- ordered Zr0.5Ti0.5O2 (space group P21/m, #11), (010) surface, 5.4 Å thin film: PBEsol ionization potential (IP) 7.34 eV
- bismuth telluride chloride (BiTeCl) (space group P63mc, #186), neutral vacant Te site, (0001) biaxial strain ε = +1.6% (indexed on the ordered crystal's axes), 24 atoms per cell: HSE06 computed electronic gap between occupied and empty levels 1.146 eV
- ScInN2 (space group P3m1), neutral N interstitial, 36-atom cell, from the pure elements: LDA (remark: doubtful: it includes the strain energy of another functional's geometry) E_f 1.68 eV
- 4H-ZnS (space group P63mc), neutral Zn interstitial, 32-atom cell, Zn-rich: r²SCAN+D3(BJ)-ATM E_f 3.52 eV
- NbN, (11-20) film, about 9 Å thick: LDA electronic DOS in a window of about ±0.2 eV centered on the Fermi energy 0.562 states/eV per atom
- hexagonal lithium zinc antimonide (space group P63mc, #186), S-on-Sb substitution, 12.5% S doping: PBEsol cell length a 4.374 angstrom, length of lattice vector c 7.026 angstrom, mean dopant-site bond length (CN = 10) 2.869 angstrom, volume change per atom -1.885 %
- C15 CaNi2, Sr-on-Ca substitution, 1/8 substitution: PBEsol substitution energy E_sub 0.67 eV
- ordered CdTe0.5S0.5 (space group P-4m2, #115): PBEsol ω_max(Γ) of the simulation cell 252.5 cm^-1, alloy formation enthalpy from the F-43m parent compounds CdS and CdTe 37.28 meV/atom
- Ti2TaNbRu4 (space group R-3m), Zr substituting for Nb, 1 in 4: r²SCAN cell length a 4.416 angstrom, length of lattice vector c 21.65 angstrom, mean dopant-site bond length (CN = 8) 2.740 angstrom, volume change per atom 0.609 %
- ordered Mg0.5Zn0.5O (space group R-3m, #166), (11-20) surface, 4.6 Å thin film: PBE average distance from each atom to its closest neighbor 2.070 angstrom, height difference between the highest and lowest nuclei in the film 2.949 angstrom, minimum nearest-neighbour distance 2.027 angstrom
- ZrPtGe2 (space group Pmn21), (010) surface, 12.5 Å film: PBEsol (remark: doubtful: it includes the strain energy of another functional's geometry) E_surf 1.32 J/m2
- HInO2 (space group Pmn21, #31), (100) surface, 8.2 Å thin film: PBEsol electron affinity (EA) 4.68 eV